wurtzite AlN (space group P63mc), Ga on Al's site next to Y on Al's site, charge +1, spin 1/2, about C1 symmetry, nucleus: N with 2 Al at 1.91 to 1.95 Å, 1 Ga at 1.97 Å and 1 Y at 2.20 Å, with the most spin / DD-PBE0 on HSE06 geometries / a_iso(¹⁴N) 26.0 MHz / ¹⁴N anisotropic hyperfine constant b (A∥ = a + 2b) 33.0 MHz / ¹⁴N NQCC 4.42 MHz / ∫(ρ↑ − ρ↓) dV over the atom's Voronoi cell 0.688 electrons